First-principles data

ωB97M-V/SMD//B3LYP-D4 with no outer waters gives the aqueous [Fe(HCO3)(OH)(H2O)4]⁺ ion (octahedral, sextet, ligand bound by 1 O, protonated at O; ligand, in any protonation state: carbonate) a Wiberg bond order from Fe to the ligand's O of 0.32, a Wiberg bond order from Fe to hydroxide of 0.68, a lowest Wiberg bond order from Fe to water of 0.18 and a highest Wiberg bond order from Fe to water of 0.20.